First-principles data

| formula | case | method | remark | ¹⁷O quadrupolar coupling constant C_Q [MHz] | η$_{Q}$ |
|---|---|---|---|---|---|
| amorphous InGaZnO$_{4}$ with a low mass density of 5.53 g cm⁻³ | O atom (bonded to 2 Ga and 1 Zn; 2.83 Å from the defect) at an O vacancy holding one H (charge -1; as H on metal; the missing O was bonded to 1 Ga and 2 Zn; nearest metals Zn at 1.8 Å, Zn at 2.5 Å, Ga at 2.7 Å, Zn at 3.4 Å and Ga at 3.8 Å) | r²SCAN | such values missed their lab check; a learned potential made the glass; metals trap two of the electrons, and in HSE06 such forms are almost never as stable as charge +1 | 4.51 | 0.62 |